First-principles data

monoclinic hafnium oxide by GGA-PBEsol (remark: doubtful: it includes the strain energy of another functional's geometry) → structural energy difference relative to the Pca21 form -21.04 meV per atom